Computed values

r2SCAN predicts that NiIrPt4Al8 (P2/m) has an average Ni-site bond length (14 nearest neighbors) of 2.747 Å.
PBEsol gives Ni7Ga3 (No. 12) an average Ni-site bond length (14 nearest neighbors) of 2.635 Å.